Simulation summary

crystal	case	method	remark	result
O<sub>3</sub> adsorbed on the unterminated zinc blende ZnS(110) surface	coverage 0.82 per nm², intact	rev-vdW-DF2//r2SCAN+rVV10	the same calculation in r2SCAN+rVV10 missed its lab check; at best metastable, as a reacted form is lower in r2SCAN+rVV10	adsorption energy, defined as E(adsorbate/surface) − E(surface) − E(free adsorbate) -0.85 eV
the gas-phase abstraction Al(CH3CH(CH3)O)(CH3)2 + Br → Al(CH3C(CH3)O)(CH3)2 + HBr	-	collision-limit rate theory on CCSD(T)//ωB97X-D3(BJ)	this method's rates of abstraction were about tenfold off measurements; no saddle was found, and the real rate may be far lower; the pair may be trapped as a complex	log10 of an upper limit on the rate constant (cm³ molecule⁻¹ s⁻¹) at 100 °C in the high-pressure limit -11.5; log10 of an upper limit on the rate constant (cm³ molecule⁻¹ s⁻¹) at 200 °C in the high-pressure limit -10.7; log10 of an upper limit on the rate constant (cm³ molecule⁻¹ s⁻¹) at 300 °C in the high-pressure limit -10.2; log10 of an upper limit on the rate constant (cm³ molecule⁻¹ s⁻¹) at 400 °C in the high-pressure limit -9.8
bilayer of WSiGeN4 (N-Ge-N-W-N-Si-N from the bottom) on MoSi2N4 in AbBcBbA BaAcAaB stacking	sites lettered from the bottom, anions in capitals, strained to a common lattice	optB86b-vdW	not checked against measurements	interlayer separation measured between the facing planes of atoms 2.844 Å; potential step (top vacuum minus bottom vacuum) 612.0 mV; interlayer shear mode frequency in the rigid-layer approximation 21.3 cm⁻¹; wavenumber of the rigid-layer breathing mode 31.1 cm⁻¹
the gas-phase protolysis BBrF2 + HF → BF3 + HBr	-	transition-state theory with Eckart tunneling on r2SCAN-D4//ωB97X-D3(BJ)	the same calculation in ωB97M-V missed its lab check on rates	log10 k<sub>HPL</sub> at 100 °C (k in cm³/molecule/s) -16.2; log10 k<sub>HPL</sub> at 200 °C (k in cm³/molecule/s) -15.5; log10 k<sub>HPL</sub> at 300 °C (k in cm³/molecule/s) -15.1; log10 k<sub>HPL</sub> at 400 °C (k in cm³/molecule/s) -14.7